{"formula": "vacancy-compensated La-doped Pca2₁ ZrO2, La on 6.25% of cation sites and vacancies on 1.56% of O sites", "case": "εxx = εyy = +3% referred to the polar phase's (001) plane, this phase's own lowest-energy orientation, one SQS realization, Zr30La2O63", "xc": "r2SCAN", "remark": "not checked against measurements", "smallest pseudocubic lattice constant [Å]": 5.022, "length of the middle pseudocubic axis [Å]": 5.252, "pseudocubic long-axis length [Å]": 5.476}
{"formula": "the reaction HCOOH* → HCOO* + H* on Mo(321) precovered with 10.8 F per nm²", "case": "1.11 nm² cell", "xc": "harmonic transition-state theory on rev-vdW-DF2", "remark": "this method missed its lab check on clean surfaces' barriers; any barrier to entering the layer is left out", "decadic logarithm of the reactive sticking coefficient at 300 °C in the absence of blocking by the layer": -3.5}
{"formula": "pristine palladium (111) substrate", "case": "S atom (bonded to H and C, and to 2 Pd of the surface) of intact adsorbed EtSH, surface coverage 0.95 nm⁻²", "xc": "r2SCAN ΔSCF on r2SCAN+rVV10 geometries", "remark": "not checked against measurements", "core-level S 2p3/2 binding-energy shift (relative to S bonded to H and C in gaseous EtSH, after adding the adsorbate-free surface's work function) [eV]": -0.22, "initial-state part of the S 2p3/2 shift (relative to S bonded to H and C in gaseous EtSH, after adding the adsorbate-free surface's work function) [eV]": 3.26, "final-state (screening) part of the S 2p3/2 shift (relative to S bonded to H and C in gaseous EtSH, after adding the adsorbate-free surface's work function) [eV]": -3.48}
{"formula": "Si3H8* → SiH3SiH2SiH2* + H* step on Si-terminated NiSi2(111) at a CH2CHCH2 precoverage of 5.2 nm⁻²", "case": "in-plane cell area 1.15 nm²", "xc": "r2SCAN+rVV10//rev-vdW-DF2", "remark": "the same calculation in rev-vdW-DF2 missed its lab check on clean surfaces' barriers; the surface itself rearranges; the layer has a lower arrangement that the search missed; the search may have missed a lower arrangement of the layer; the barrier may be too low, as DFT didn't follow the whole path", "activation energy (Ea) relative to the adsorbed reactant state [eV]": 1.93, "reverse Ea relative to isolated adsorbed products [eV]": 2.35}
{"formula": "amorphous InGaZnO4 with 6.9 OH per nm²", "case": "band of the O-H stretch of OH bonded to Ga and In (one mode per cell) at the reacting site before the step O-H* + WF6 → O-WF5* + HF, 1.2 nm² cell", "xc": "PBEsol", "remark": "one small patch, and a learned potential made the glass", "mean bond length ⟨r⟩ of the stretching bonds [Å]": 0.975}
{"formula": "glassy Nb2O5", "case": "one H2O molecule, at one cell's bottleneck, in a ring of 5 Nb and 5 O atoms, centred 1.65 Å from the nearest atom of the undisturbed glass, closest contact H to O 2.17 Å", "xc": "transition-state theory on r2SCAN+rVV10", "remark": "not checked against measurements; a learned potential made the glass; bonds of the glass change; for the intact gas, which may also react with the glass; one of the path's saddles is unconfirmed, so the barrier may be too low; a lower path may be missing; uncertain by an order of magnitude or more; a real film may be far more permeable", "log10 permeability coefficient (mol m⁻¹ s⁻¹ Pa⁻¹) for that cell at 200 °C, dilute gas": -21.0, "log10 permeability coefficient (mol m⁻¹ s⁻¹ Pa⁻¹) for that cell at 400 °C, dilute gas": -19.4}
{"formula": "2H-AlN", "case": "Ta substituting for Al, charge state +1, 1 unpaired electron", "xc": "r2SCAN", "remark": "the force constants are rough", "on-site force constant of Ta along the softest direction [eV/Å²]": 20.0, "on-site force constant of Ta along the intermediate principal axis [eV/Å²]": 22.8, "largest eigenvalue of the on-site force-constant matrix of Ta [eV/Å²]": 32.0}
{"formula": "the reaction Ir(CH2CHCHCH2)(Cp)* → Ir(CH2CHCCH2)(Cp)* + H* on Ir(111) precovered with 5.6 NH per nm²", "case": "1.61 nm² cell", "xc": "harmonic transition-state theory on rev-vdW-DF2", "remark": "this method missed its lab check on clean surfaces' barriers; the layer rearranges into a lower form than its reference; the layer has a lower arrangement that the search missed; counts from the reactant's rearranged layer; the top may be too high, as its layer is in a higher form than the reactant's; the search may have missed a lower arrangement of the layer; may be too fast, as any rise to the separated fragments isn't counted", "log10(kf/s⁻¹) at 200 °C": 2.3, "log10(kf/s⁻¹) at 300 °C": 4.0, "log10(kf/s⁻¹) at 400 °C": 5.3}
{"formula": "β-Ga2O3", "sg": "C2/m, #12", "case": "complex of In substituting for Ga and Mg substituting for Ga, charge 0, spin 1/2, on the Ga site with 6 O at a mean 2.00 Å and the Ga site with 6 O at a mean 2.00 Å, about C1 symmetry, nucleus: O with 2 Ga at 1.80 to 1.82 Å and 1 Mg at 1.97 Å, 2.87 Å from the atom with the most spin", "xc": "r2SCAN on HSE06 geometries", "remark": "in a test radical the isotropic part was over 25% off the all-electron value", "¹⁷O A_iso [MHz]": -9.10, "axial component of the ¹⁷O hyperfine tensor, (A∥ − A_iso)/2 [MHz]": -10.2}
{"formula": "adsorbate-free β-phase Mo2N(001)", "case": "ordered monolayer of the amine C18H39N (R-NH2 → RNH2*, R = octadecyl)", "xc": "BEEF-vdW on rev-vdW-DF2 geometries", "remark": "this kind of calculation missed its lab check; r2SCAN+rVV10's magnetism here may be an artefact", "packing density with the lower energy per molecule (3.69 vs. 5.54) [molecules/nm²]": 3.69}
{"formula": "amorphous mixed oxide of indium, gallium and zinc in the atomic proportions 3:1:1", "case": "In atom (bonded to 5 O; 2.70 Å from the defect) at an O vacancy holding one H (charge +1; as H on metal; the missing O was bonded to 3 In and 1 Zn; nearest metals In at 2.1 Å, In at 2.2 Å, Zn at 2.6 Å, In at 2.7 Å and Zn at 2.9 Å)", "xc": "LAK on r2SCAN geometries", "remark": "such values missed their lab check, which had only other elements; a learned potential made the glass", "indium-115 quadrupolar coupling C_Q [MHz]": -277}
{"formula": "4H-SiC", "sg": "P63mc, #186", "case": "complex of B substituting for C and Mg substituting for Si, on the quasi-cubic site of C and the quasi-cubic site of Si, net spin 1 μB at charge -2 and 0 μB at charge -3", "xc": "HSE06 + one-dimensional multiphonon theory", "remark": "the pair isn't bound at some charges; such values missed their lab check badly, and real capture can be far faster", "direct multiphonon electron capture cross-section at room temperature, charge state -2 [cm²]": 3.2e-20, "direct multiphonon electron capture cross-section at 150 K, charge state -2 [cm²]": 2.8e-21, "direct multiphonon electron capture cross-section at 450 K, charge state -2 [cm²]": 1e-19, "electron capture coefficient Cn at room temperature by direct multiphonon capture, initial charge state -2 [cm³/s]": 6.3e-13, "activation energy of the electron capture cross-section near 300 K, charge state -2 [eV]": 0.08}